1. ZnAlAsS in R3m, (11-20) face, film 5.9 angstroms in thickness: DFT-PBEsol ionization potential (IP) 5.62 eV
2. Rb2Cu2ZrS4 in C2/m, (010) surface, 7.6 Å film: DFT-PBEsol ionization potential (IP) 4.11 eV
3. KCNSe in Pbcm, (010) surface, 13.4 Å film: DFT-r2SCAN ionization potential (IP) 5.83 eV
4. Sr2Sb2Te in I4/mmm, (101) face, film 4.2 angstroms in thickness: DFT-r2SCAN ionization potential (IP) 3.37 eV
5. WMoSSe3, sheet: DFT-HSE06 (remark: doubtful) ionization potential (IP) 5.91 eV
6. Cd3S2Te in P3m1, (11-20) face, film 6.4 angstroms in thickness: DFT-r2SCAN ionization potential (IP) 5.85 eV
7. Ag2TeS2Se in Cmc21, (010) face, film 12.6 angstroms in thickness: optB88-vdW ionization potential (IP) 5.70 eV
8. BaMg2Bi2 in I4/mmm, (101) face, film 8.8 angstroms in thickness: DFT-r2SCAN ionization potential (IP) 4.41 eV